Crystal	System	Theory	Remark	ΔE_B(Ru 3d5/2) relative to the substrate line [eV]
clean RuAl(110)	surface Ru atom (bonded to H, 6 Al and 4 Ru, and to C of the adsorbate; level with the adsorbate-free surface's top heavy atom) beside reacted Sn(NMe2)4 (split into C6H18N3Sn (on Al and Ru) and C2H6N (on Al and Ru)), surface coverage 1.00 nm⁻²	RPBE ΔSCF on r2SCAN+rVV10 geometries	its lab check passed, but had no case like this; other products may be lower	-0.09